DFT results

Calculations on the reaction CF3C2H4SH → C3H4F3S* + H* (by C-H scission) on pristine Cu(111) (lateral cell area: 0.88 nm²) with rev-vdW-DF2//r²SCAN+rVV10 (remark: not checked against measurements) yield a reaction energy from the separated reactants to the adsorbed products, with the surface annealed of 0.00 eV.

With PBE0-D3(BJ), we obtain for the gas-phase reaction Ga(tBu)3 + HF → Ga(tBu)2F + isobutane a reaction enthalpy ΔHr at T = 298 K of -143.4 kJ/mol and a ΔrS(298 K, 1 bar) of 48 J/(mol K).